Calculated properties

the reaction Al(CH3)2(Cp)* → Al(CH3)(Cp)* + CH3* on Al/Cu-terminated θ-CuAl2(101) was studied in RPBE//rev-vdW-DF2, where its activation barrier from the adsorbed reactant equals 0.29 eV and its energy of the transition state relative to the gas-phase reactant equals 0.25 eV.
Within r²SCAN+rVV10, the etch step (*O)3SiF + HCl(g) → (*O)2SiClF + *OH (HCl breaking the Si-O back bond) on α-quartz SiO2(10-10) surface with 7.6 vicinal Si-OH groups per nm² (1.31 nm² cell) is found to have a Si-Cl distance at the transition state (a bond that the reaction forms) of 2.64 Å, a O-H distance at the transition state (a bond that the reaction forms) of 1.02 Å, a Cl-H distance at the transition state (a bond that the reaction breaks) of 1.96 Å and a Si-O distance at the transition state (a bond that the reaction breaks) of 1.81 Å.
Within r²SCAN, an SnS-type monolayer of PbGeSe2 (Ge and Se above, Pb and Se below) (relaxed from a polar start) (remark: not checked against measurements) is found to have a computed band gap of 1.31 eV.
the neutral complex [CoI2(H2O)4] in water (octahedral, quartet) was studied in B3LYP-D4/C-PCM with no outer waters, where its O-H bond length of the most positive H equals 0.972 Å, its zero-point energy equals 258.8 kJ/mol and its coordination number of Co equals 6.
Within r²SCAN+rVV10, fluorinated rutile GeO2(110), with 5.6 terminal F and 5.6 bridging F per nm², after replacing 3.7 O per nm² by 2 F each (1.07 nm² cell) (remark: a rebuilt layer, which a real surface needn't reach; sensitive to the slab's thickness) is found to have a mean length of the intact back bonds to F, O before the modification (surface Ge bonded to 1 F of the added atoms) of 1.900 Å and a mean length of the intact back bonds to F, O after the modification (surface Ge bonded to 1 F of the added atoms) of 1.881 Å.
An ordered monolayer of the alkyne C6H10 (R-C≡CH → RCC* + ½ H2, R = butyl) on bare NiAl(110) (3.46 molecules per nm², 2 per cell) was studied in BEEF-vdW on rev-vdW-DF2 geometries (remark: this kind of calculation missed its lab check; such changes were mostly too negative), where its change in work function on coating equals -1.34 eV.
A Sc–vacancy defect pair (Sc_{Ga}–V_{N}) in GaN (charge -1, spin 1, about Cs symmetry, nucleus: Ga with 4 N at 1.94 to 1.95 Å, 5.08 Å from the atom with the most spin) was studied in DD-PBE0 on HSE06 geometries (remark: the ground state is unsure), where its net spin on the atom (in its Voronoi cell) equals 0.013 electrons.
The reaction Hf(CH3COO)2* + Cl* + CH3COOH(g) → Hf(CH3COO)3* + HCl(g) at a top Hf atom (originally bonded to 4 O and 3 Cl) on chlorinated m-HfO2(-111) with 9.2 Cl/nm² (1.31 nm² cell) was studied in RPBE//r²SCAN+rVV10 (remark: not checked against measurements; includes the strain of a crowded layer; may include a rearrangement of the surface), where its reaction energy of the ligand's uptake equals -0.28 eV.
Within r²SCAN+rVV10, HfO2 (polar orthorhombic, No. 29) doped with Sc and Mo on 12.5% and 6.25% of the cation sites respectively (stress-free, one quasi-random Hf26Sc4Mo2O64 cell) is found to have a mean Bader charge of Sc of 2.13 e, a mean Bader charge of Hf of 2.73 e, a mean Bader charge of Mo of 2.84 e and a mean Bader charge of O of -1.33 e.
A Zn atom (bonded to 4 O; 3.45 Å from the defect) at an O vacancy holding two H (charge 0; as two H on metals; the missing O was bonded to 3 In and 1 Zn; nearest metals Zn at 2.3 Å, In at 2.3 Å, In at 2.4 Å, In at 2.5 Å and In at 3.0 Å) in amorphous In-Ga-Zn oxide (In:Ga:Zn = 1:3:6) was studied in LAK on r²SCAN geometries (remark: such values missed their lab check; a learned potential made the glass; the sign means little, as η is near 1), where its quadrupole coupling C_Q of ⁶⁷Zn equals -19.4 MHz.
Within DD-PBE0 on HSE06 geometries, a substitutional Mo impurity at the Ti site (Mo_{Ti}) in tetragonal SrTiO3 (No. 140) (charge 0, spin 1, about C4h symmetry, nucleus: Mo with 6 O at 1.96 to 2.02 Å, part of the defect and with the most spin) (remark: not checked against measurements; some of the distortion may be the host's own) is found to have a quadrupole coupling eQVzz/h of ⁹⁵Mo of 2.89 MHz.
Within RPBE + harmonic transition-state theory on rescaled rev-vdW-DF2 geometries and vibrations, inward hopping of P at the Al termination of RuAl(100) (1.4 P atoms/nm², from its most stable site on the surface to that 2.15 to 4.3 Å deep) (remark: not checked against measurements; the saddle leads to a state with a displaced host atom) is found to have a log10 of the rate constant in s⁻¹ (200 °C) of -30.8, a log10 of the rate constant in s⁻¹ (300 °C) of -23.3 and a log10 of the rate constant in s⁻¹ (400 °C) of -18.0.
Within ωB97M-V with measured sublimation enthalpies and rev-vdW-DF2's formation energy of the solid, the reaction Mo((CH3)3CN)2(N(CH3)2)2(g) + 2 SiH3N(CH3)2(g) → MoSi2(s) + 2 CH3C(CH2)CH3(g) + 4 CH3NCH2(g) + 6 H2(g) + N2(g) (remark: this method missed its lab check) is found to have a reaction enthalpy at 298 K of 2.80 eV.
The etch reaction LaF3(s) + 3 Hdmae(g) → La(dmae)3(g) + 3 HF(g) (dmae = 2-dimethylaminoethoxide) of bulk crystalline LaF3 (P-3c1) was studied in RPBE//r²SCAN+rVV10 (remark: only r2SCAN+rVV10 has a lab check's verdict), where its overall reaction energy per atom removed equals 4.02 eV.
interstitial H near the Si(001)/HfO2 interface (0.1 Å into the amorphous HfO2 from interface 2, the lower (001) face of Si against HfO2, bonded to 2 Si at charge +1, bonded to 1 Si at charge -1, Fermi level at the VBM of Si, against H2 molecules) was studied in HSE06 (remark: one site in one model; not checked against measurements), where its formation energy (charge +1) equals 0.25 eV and its formation energy (charge -1) equals 1.11 eV.
The V_Ta–P complex in TaC (No. 225) (P next to 3 C) was studied in r²SCAN, where its shortest P-C distance equals 1.85 Å and its distance of P from the nearest ideal Ta site (a vacated one) equals 0.44 Å.
Within r²SCAN, a substitutional P impurity at the O site (P_{O}) in monoclinic Ga2O3 (on the O site with 3 Ga neighbours at a mean 1.87 Å, net spin 1 μB at charge +2 and 0 μB at charge +1, in a metastable form at charge +2) (remark: one charge is never the lowest (negative U); this method missed its lab check) is found to have a transition level above valence band (+2/+1) of 0.35 eV and a transition level below conduction band (+2/+1) of 2.67 eV.
Within HSE06, a Ga–Si defect pair (Ga_{Zr}–Si_{Zr}) in baddeleyite (ZrO2) (charge 0, spin 1/2, about C1 symmetry, nucleus: O with 1 Si at 1.66 Å and 2 Zr at 2.22 to 2.80 Å, 2.13 Å from the atom with the most spin) (remark: a lower, rearranged state exists) is found to have a net p spin on the atom (in its PAW sphere) of 0.324 electrons.
Within r²SCAN, AlN (No. 216) (in shear on (111) along [11-2], other stresses relaxed) is found to have a true shear stress (at 42% shear strain) of 10.9 GPa.
The reaction O-H* + Al(acac)3 → O-Al(acac)2* + Hacac (first ligand exchange) on hydroxylated α-Al2O3 (0001) with a bridging OH density of 15.3 nm⁻² (1.37 nm² cell) was studied in r²SCAN+rVV10 (remark: other bonds change too), where its highest occupied level of the slab (after the step, with any gaseous product gone, relative to vacuum) equals -5.24 eV, its lowest unoccupied level of the slab (after the step, with any gaseous product gone, relative to vacuum) equals -2.09 eV and its change in the cell's outward dipole (after the step, with any gaseous product gone, from the surface before the step) equals 0.25 e Å.
Within r²SCAN molecular dynamics, a recoiling In atom in InP (F-43m) (bonded to 4 P, 144-atom cell at 0 K, kicked along [0.27 -0.77 1], 48° from pointing at a bonded neighbour, on a line that passes 1.0 Å from the In atom 4.0 Å ahead, one trajectory after a recoil of 15.7 eV) is found to have a distance of the struck atom from its site (at 73.48 fs) of 2.88 Å, a distance of the struck atom from its site (at 113.64 fs) of 3.46 Å, a distance of the struck atom from its site (at 169.66 fs) of 3.99 Å, a distance of the struck atom from its site (at 247.92 fs) of 4.37 Å, a distance of the struck atom from its site (at 373.36 fs) of 4.26 Å and a distance of the struck atom from its site (at 561.2 fs) of 5.09 Å.
the P-4m2 phase of GaAlAs2 with silicon substituted for 6.25% of its gallium atoms (6.8×10²⁰ dopants per cm³) (ordered alloy, periodic array of neutral dopants, at the undoped r2SCAN lattice, no spin-orbit coupling) was studied in TASK on r²SCAN geometries (remark: not checked against measurements), where its Fermi level above the conduction band edge (undoped host with as many electrons in rigid bands) equals 0.464 eV and its density of states at the Fermi level (undoped host with as many electrons in rigid bands) equals 4.3e+21 per eV per cm³.
Within HSE06 on r²SCAN geometries, an O atom (bonded to 1 In, 1 Ga and 1 Zn; 2.74 Å from the defect) at an O vacancy with one H 2.2 Å away (charge -1; as H on metal; the missing O was bonded to 2 Ga and 1 Zn; the metals nearest to the vacant site are Ga at 1.6 Å, Ga at 1.6 Å, Zn at 2.1 Å, Ga at 3.2 Å and Zn at 3.4 Å) in amorphous InGaZnO4 generated with a cooling rate of 3 K/ps (remark: such values missed their lab check; a learned potential made the glass; metals trap two of the electrons, and in HSE06 such forms are almost never as stable as charge +1) is found to have a quadrupole coupling C_Q of ¹⁷O of -4.87 MHz.
Within r²SCAN, a Ga atom (with a share of the trapped electrons; neighbours O at 1.85, 1.92 and 1.97 Å; nearest metal Ga at 2.37 Å; 1.68 Å from the defect) at an O vacancy (charge 0; the missing O was bonded to 3 Ga; nearest metals Ga at 1.6 Å, Ga at 1.7 Å, Zn at 3.4 Å, Zn at 3.4 Å and Ga at 3.5 Å) in amorphous Ga-Zn oxide (Ga:Zn = 2:1) (remark: such values missed their lab check; a learned potential made the glass; includes a lasting rearrangement of the glass) is found to have a quadrupole coupling C_Q of ⁷¹Ga of -26.5 MHz and a field-gradient asymmetry η of 0.06.